Crystal & System & Functional & Remark & FS energy referenced to the separated reactants, neutral dangling bond and gas-phase H₂O [eV] \\
\hline
Si3≡Si• dangling bond near the HfSiO₄/Si(001) interface & 0.6 Å into the Si from interface 1, the upper (001) face of Si against HfSiO4, total charge 0, reaction: Si• + H2O → Si-OH + H & LC-ωPBE & one path at one site in one model; the released atom ends up bonded, not free; an end point may not be fully relaxed; the path dips below its end; the products have a lower arrangement; not checked against measurements & 0.27 \\
O₂Si-back-bonded Si dangling bond near the SiO₂/Si(110) interface & 1.4 Å into the amorphous SiO2 from interface 1, total charge 0, reaction: Si• + H2O → Si-OH + H & r2SCAN & one path at one site in one model; the released atom ends up bonded, not free; an end point may not be fully relaxed; not checked against measurements & -0.92 \\
a Ga dangling bond (backed by two As and one O) near the interface of Al2O3 on Ga-terminated GaAs(001) & 0.5 Å into the GaAs from interface 2, the lower cation-terminated (001) face of GaAs against Al2O3, total charge 0, reaction: Ga• + H2O → Ga-OH + H & r2SCAN & one path at one site in one model; the released atom ends up bonded, not free; the products have a lower arrangement; not checked against measurements & -0.12 \\
trivalent Ge center back-bonded to two Ge atoms and one O atom near the Ge(001)/Al₂O₃ interface & 0.3 Å into the Ge from interface 2, the lower (001) face of Ge against Al2O3, total charge 0, reaction: Ge• + H2O → Ge-OH + H & r2SCAN & one path at one site in one model; the bonds that change differ from those named; the released atom ends up bonded, not free; not checked against measurements & -0.10 \\